Simulation summary

Q: What does DFT-PBEsol give for Li6PO5F (space group F-43m) (remark: doubtful)?
A: The hole mass (harmonic mean over directions) is 3.808 m_e.

Q: What does WC give for VS (space group Pnma)?
A: The density of states within about 0.2 eV of the Fermi level is 0.943 states/eV per atom.

Q: What does DFT-HSE06 give for NiPt9Mg2 (space group P4/mmm)?
A: The bulk modulus is 224 GPa.

Q: What does DFT-PBEsol give for CuSrO6I (space group P-31c) (-3% biaxial strain in the (0001) plane)?
A: The volume is 13 Å³ per atom.

Q: What does DFT-HSE06 give for Ag3PdSc4 (space group P4/mmm) (remark: without LO-TO splitting)?
A: The top optical phonon is 239 cm⁻¹.

Task: estimate the DFT-HSE06 result for ReNbTa2Se8 (space group Pmm2) (remark: doubtful: it includes the strain energy of another functional's geometry).
Answer: energy of formation -0.9 eV per atom

Task: estimate the DFT-PBEsol result for Sc2Pb2O5 (space group P4/mmm) (on the lattice of Ba2Sc2O5).
Answer: mean electron mass 0.26 electron masses

Task: estimate the DFT (LDA) result for Ge5CdSe4Te2 (space group Pmm2).
Answer: theoretical band gap 0.0 eV

Q: What does MS0 give for Pb2SnSTe2 (space group C2/m) (remark: doubtful: the gap is so narrow that the bands may be crossed or inverted)?
A: The theoretical band gap is 0.1 eV.

Q: What does HSE06+D3 give for BrF5 (space group Cmc21)?
A: The theoretical band gap is 5.6 eV.

Task: estimate the TM result for Pb3Au4La (space group P4/mmm).
Answer: volume 25 Å³ per atom

Task: estimate the HISS result for CrFeIr2 (space group Pmmm) (+2% biaxial strain in the (001) plane) (remark: doubtful: the run may have ended in a false, metastable or unconverged electronic or spin state).
Answer: net moment 1.1 μB per atom